formula	space group	theory	bulk modulus B_0 [GPa]	lab value
Er3Cu3Sb4	I-43d	DFT-r2SCAN	86	-
Ba2CdO3	Immm	DFT-r2SCAN	81	-
1H-CaAlSi	-	DFT-r2SCAN	61	-
BaBS3	P1	DFT-r2SCAN	27	-
PrCo12B6	R-3m	DFT-r2SCAN	212	-
Ni3Pt	Pmmm	DFT-r2SCAN	224	-
V6GaBi	Pm-3	DFT-r2SCAN	116	-
Ge2SiAs3	C2/m	DFT-r2SCAN	24	-
LiLuW2O8	P2/c	DFT-r2SCAN	104	-
Lu2Fe3Al	R-3m	DFT-r2SCAN	96	-
Cs2TaNiS4	C2/c	r2SCAN+rVV10	22	-
YZrBi	I4/mmm	DFT-PBEsol	80	-
MnAsO4	P21/c	r2SCAN+U	73	-
C15 LaNi2	Fd-3m	DFT-r2SCAN	110	-
Sn5SbTe4	I4/m	r2SCAN+rVV10	48	-
Mg4Ti5OsO16	P1	DFT-r2SCAN	139	-
V2RuGe	Ama2	DFT-r2SCAN	221	-
Ca2RuGe2	C2/m	DFT-r2SCAN	65	-
zincblende CdS	F-43m	DFT-r2SCAN	60	CdS (greenockite, P63mc): bulk modulus = 62.7 GPa (single crystal, 298 K, adiabatic)
SrFeSbO5	Pbam	DFT-r2SCAN	121	-
YCu4Al	Cmmm	DFT-r2SCAN	118	-
tetragonal Na3SbS4	P-421c	r2SCAN+rVV10	26	-
paraelectric SbSI	Pnma	r2SCAN+rVV10	22	-
Ba3CoO5	Pnma	DFT-r2SCAN	70	-